Calculated properties

compound  symmetry  case  method  result
Co$_5$Ge$_3$  C2/c  -  r2SCAN+DMFT at 600 K with a fixed double counting, paramagnetic  PM-state E$_{gap}$ (DMFT) 0.0 eV; maximum DMFT instantaneous local moment √⟨m_z²⟩ 1.44 Bohr magnetons; maximum persistent local magnetic moment along one axis in the paramagnetic state (DMFT) 0.36 Bohr magnetons
LaTh2Mn3C6  Amm2  u: 5.7, j: 0.67, double counting: fixed, bands: r2scan, kelvin: 600  r2SCAN+DMFT at 600 K with U = 5.7 eV, J = 0.67 eV and a fixed double counting, paramagnetic  PM-state E$_{gap}$ (DMFT) 0.0 eV; maximum persistent local magnetic moment along one axis in the paramagnetic state (DMFT) 0.92 Bohr magnetons; maximum DMFT instantaneous local moment √⟨m_z²⟩ 2.09 Bohr magnetons
LuMnB$_2$  Pnma  double counting: fixed, bands: r2scan, kelvin: 600  r2SCAN+DMFT at 600 K with a fixed double counting, paramagnetic  PM-state E$_{gap}$ (DMFT) 0.0 eV; long-time local moment from DMFT 0.59 Bohr magnetons; maximum DMFT instantaneous local moment √⟨m_z²⟩ 2.08 Bohr magnetons
Nb$_2$MnB$_2$  P4/mbm  -  PBEsol+DMFT at 600 K with a fixed double counting, paramagnetic  PM-state E$_{gap}$ (DMFT) 0.0 eV; DMFT mass enhancement 1/Z 1.75; Sommerfeld coefficient γ per formula unit from DMFT 19.2 mJ/(mol K²); maximum DMFT instantaneous local moment √⟨m_z²⟩ 2.10 Bohr magnetons; maximum persistent local magnetic moment along one axis in the paramagnetic state (DMFT) 0.91 Bohr magnetons
Ta$_2$VFe$_2$CoSb$_3$  P3m1  double counting: fixed, bands: r2scan, kelvin: 600  r2SCAN+DMFT at 600 K with a fixed double counting, paramagnetic  PM-state E$_{gap}$ (DMFT) 0.0 eV; maximum persistent local magnetic moment along one axis in the paramagnetic state (DMFT) 1.13 Bohr magnetons; maximum DMFT instantaneous local moment √⟨m_z²⟩ 2.12 Bohr magnetons
CaFeAs$_2$  P2$_1$/m  double counting: fixed, bands: pbesol, kelvin: 600  PBEsol+DMFT at 600 K with a fixed double counting, paramagnetic  PM-state E$_{gap}$ (DMFT) 0.0 eV; DMFT mass enhancement 1/Z 2.60; Sommerfeld coefficient γ per formula unit from DMFT 14.2 mJ/(mol K²); maximum persistent local magnetic moment along one axis in the paramagnetic state (DMFT) 1.27 Bohr magnetons; maximum DMFT instantaneous local moment √⟨m_z²⟩ 2.18 Bohr magnetons
Mn$_3$Te$_4$  C2/m  double counting: following, bands: pbesol, kelvin: 600  PBEsol+DMFT at 600 K, paramagnetic  PM-state E$_{gap}$ (DMFT) 0.0 eV; maximum persistent local magnetic moment along one axis in the paramagnetic state (DMFT) 4.47 Bohr magnetons; maximum DMFT instantaneous local moment √⟨m_z²⟩ 4.54 Bohr magnetons
Li$_2$CoN  P$\bar{3}$m1  j: 0.45, double counting: fixed, bands: r2scan, kelvin: 600  r2SCAN+DMFT at 600 K with J = 0.45 eV and a fixed double counting, paramagnetic  PM-state E$_{gap}$ (DMFT) 0.0 eV; maximum persistent local magnetic moment along one axis in the paramagnetic state (DMFT) 0.60 Bohr magnetons; maximum DMFT instantaneous local moment √⟨m_z²⟩ 1.44 Bohr magnetons
LuFe$_2$SiC  Cmcm  double counting: fixed, bands: pbesol, kelvin: 600  PBEsol+DMFT at 600 K with a fixed double counting, paramagnetic  PM-state E$_{gap}$ (DMFT) 0.0 eV; DMFT mass enhancement 1/Z 1.81; Sommerfeld coefficient γ per formula unit from DMFT 29.6 mJ/(mol K²); maximum persistent local magnetic moment along one axis in the paramagnetic state (DMFT) 0.60 Bohr magnetons; maximum DMFT instantaneous local moment √⟨m_z²⟩ 1.81 Bohr magnetons
Ti$_2$FeCo$_2$Sb$_3$  P3m1  double counting: fixed, kelvin: 600  r2SCAN+DMFT at 600 K with a fixed double counting, paramagnetic  PM-state E$_{gap}$ (DMFT) 0.0 eV; maximum persistent local magnetic moment along one axis in the paramagnetic state (DMFT) 2.01 Bohr magnetons; maximum DMFT instantaneous local moment √⟨m_z²⟩ 2.42 Bohr magnetons
Sr7LaTi2V6O24  R-3m  u: 5.7, double counting: following, bands: r2scan, kelvin: 600  r2SCAN+DMFT at 600 K with U = 5.7 eV, paramagnetic  PM-state E$_{gap}$ (DMFT) 0.0 eV; maximum persistent local magnetic moment along one axis in the paramagnetic state (DMFT) 0.61 Bohr magnetons; maximum DMFT instantaneous local moment √⟨m_z²⟩ 1.60 Bohr magnetons
Ca$_2$LuY$_2$Co$_5$C$_5$  P4$_2$/mmc  -  r2SCAN+DMFT at 600 K with a fixed double counting, paramagnetic  PM-state E$_{gap}$ (DMFT) 0.0 eV; maximum DMFT instantaneous local moment √⟨m_z²⟩ 1.49 Bohr magnetons; maximum persistent local magnetic moment along one axis in the paramagnetic state (DMFT) 0.65 Bohr magnetons